Computed values

## mercury(II) chloride (HgCl2) (I-42d)
DFT-PBE results
density: 4.099 g/cm3
⟨d_NN⟩: 2.552 Å
lattice parameter a: 6.377 Å
cell length c: 10.82 Å
average Hg-site bond length (4 nearest neighbors): 2.552 Å
lab value: HgCl2 (Pnma): density = 5.4 g/cm³ (298 K)